{"formula": "Rh5AgSn2", "sg": "Pbam", "xc": "r2SCAN meta-GGA", "density [g/cm^3]": 11.48, "E_compound − E_competing phases [meV atom⁻¹]": 106, "atomisation energy per atom [eV atom⁻¹]": 4.75, "density of states at the Fermi level [per eV per atom]": 0.72}
{"formula": "Sc5O7", "sg": "C2/m", "xc": "r2SCAN meta-GGA", "density of states at the Fermi level [per eV per atom]": 0.117}
{"formula": "ordered Ga0.5Al0.5AsO4", "sg": "P-1", "xc": "r²SCAN+rVV10", "shear modulus [GPa]": 146, "Young's modulus E [GPa]": 364}
{"formula": "GdAg24Al7F48", "sg": "P-1", "xc": "r2SCAN meta-GGA", "E_f [eV atom⁻¹]": -2.28}
{"formula": "Ti6Fe5In2", "sg": "Cmmm", "xc": "GGA-PBEsol", "density [g/cm^3]": 7.14, "E_compound − E_competing phases [meV atom⁻¹]": 43, "density of states at the Fermi level [per eV per atom]": 0.53}
{"formula": "Rh2TiSn", "sg": "Pmma", "xc": "r2SCAN meta-GGA", "E_f [eV atom⁻¹]": -0.61}
{"formula": "FeSiB", "sg": "C2/m", "xc": "r2SCAN meta-GGA", "magnetic moment per atom [μB/atom]": 0.00}
{"formula": "Al2(TeO3)3", "sg": "P63/m", "xc": "r2SCAN meta-GGA", "V/N [Å³/atom]": 18.3}